First-principles data

compound, symmetry, method, result
Ba2Cu2ThSe5, C2/m, r2SCAN+rVV10, rms displacement along one axis at 0 K (Ba) 0.041 Å; rms displacement along one axis at 0 K (Cu) 0.052 Å; rms displacement along one axis at 0 K (Th) 0.031 Å; rms displacement along one axis at 0 K (Se) 0.043 Å
Cs3Fe2S4, Pnma, r2SCAN+rVV10, rms displacement along one axis at 0 K (Cs) 0.050 Å; rms displacement along one axis at 0 K (Fe) 0.047 Å; rms displacement along one axis at 0 K (S) 0.058 Å
HgCdS2, P-4m2, r2SCAN+rVV10, rms displacement along one axis at 0 K (Hg) 0.049 Å; rms displacement along one axis at 0 K (Cd) 0.048 Å; rms displacement along one axis at 0 K (S) 0.054 Å
UB2O6, C2/c, r2SCAN+rVV10, rms displacement along one axis at 0 K (U) 0.029 Å; rms displacement along one axis at 0 K (B) 0.056 Å; rms displacement along one axis at 0 K (O) 0.063 Å